| Crystal | System | Method | Remark | Result |
|---|---|---|---|---|
| the gas-phase ion-pair formation e⁻ + TeI → Te⁺ + I⁻ + e⁻ | - | CCSD(T)//ωB97X-D3(BJ) | not checked against measurements | thermodynamic threshold energy at 0 K 7.61 eV |
| amorphous mixed oxide of indium, gallium and zinc in the atomic proportions 1:1:2 | Ga atom (bonded to 4 O; 3.98 Å from the defect) at interstitial H (charge +1; as a hydroxyl; nearest metals Zn at 2.4 Å, Zn at 2.6 Å, Zn at 2.9 Å, In at 2.9 Å and In at 3.4 Å) | HSE06 on r²SCAN geometries | such values missed their lab check; a learned potential made the glass | ⁷¹Ga C_Q -10.1 MHz |
| non-crystalline Al2O3 carrying 7.2 OH per nm² of surface | surface Al atom (bonded to 4 O; 3.0 Å below the surface's top heavy atom; one of 4 alike) | PBEsol ΔSCF on r²SCAN+rVV10 geometries | one small patch, and a learned potential made the glass; the surface is metastable, as it has a lower form | Al 2p3/2 binding energy shift relative to the substrate peak 0.16 eV |
| InGaZnO4 with an amorphous structure | Zn atom (bonded to 4 O; 3.51 Å from the defect) at an O vacancy holding two H (charge 0; as two H on metals; the missing O was bonded to 2 Ga and 1 Zn; nearest metals Ga at 1.9 Å, Zn at 2.1 Å, Ga at 2.5 Å, Ga at 3.1 Å and Zn at 3.4 Å) | r²SCAN | not checked against measurements; a learned potential made the glass; with the core hole its sign may differ | Zn 1s binding energy shift in the initial-state approximation, relative to the Zn mean in the pristine film 0.06 eV; change in the atom's initial-state Zn 1s binding energy on introducing the defect 0.05 eV |